First-principles data

the reaction SiIN(C(CH3)(NCH3))(CH3)* → Me-amd* + SiI* on Ru/Si-terminated CsCl-type RuSi(110), Me-amd: N,N'-dimethylacetamidinate | RPBE//rev-vdW-DF2 (remark: not checked against measurements) | reaction energy (each species adsorbed separately): 0.32 eV
O-transfer step from adsorbed N2O to the Ir(111) surface, N2O* → N2* + O* | rev-vdW-DF2 (remark: not checked against measurements) | reaction energy (each species adsorbed separately): -2.32 eV